Calculated properties

InGaAl2P4 (R3m), -1.5% [0001] uniaxial strain; PET-OMat-S+D3(BJ) (machine-learned potential); E_strained − E_unstrained 2.221 meV/atom; σ_uniaxial (tensile > 0) -2.154 GPa
PbSc2B2O7 (R32), +2% [0001] uniaxial strain, lateral dimensions fixed; GGA-PBE; E_strained − E_unstrained 1.962 meV/atom; σ_uniaxial (tensile > 0) 2.003 GPa
CaMgF4 (Cmmm), +2.4% [100] uniaxial strain; MACE-MPA-0 (machine-learned potential); E_strained − E_unstrained 3.273 meV/atom; σ_uniaxial (tensile > 0) 3.111 GPa
rock-salt titanium nitride, biaxial ε_∥ = +0.75%, (001) plane; GFN1-xTB (tight binding); E_strained − E_unstrained 1.392 meV/atom; mean in-plane stress (negative in compression) 2.832 GPa
cubic barium titanate, (001) biaxial strain, ε_∥ = +3%, ε_⊥ = 0; GGA-PBE; E_strained − E_unstrained 24.89 meV/atom; mean in-plane stress (negative in compression) 9.656 GPa
VTa2NbO8 (Cmm2), (001) biaxial strain, ε_∥ = +2%, ε_⊥ = 0; SevenNet-0 (machine-learned potential); E_strained − E_unstrained 11.71 meV/atom; mean in-plane stress (negative in compression) 7.338 GPa
zirconium disulfide (ZrS2), sheet, uniaxial strain ε_xx = +0.75%, x ∥ shortest lattice vector; LDA; E_strained − E_unstrained 0.360 meV/atom; σ_2D (uniaxial, tensile positive) 0.580 N/m
Mg2ZnO3 (P-3m1), biaxial ε_∥ = +1.2%, (0001) plane; PET-OMAD-S+D3(BJ) (machine-learned potential); E_strained − E_unstrained 3.295 meV/atom; mean in-plane stress (negative in compression) 4.658 GPa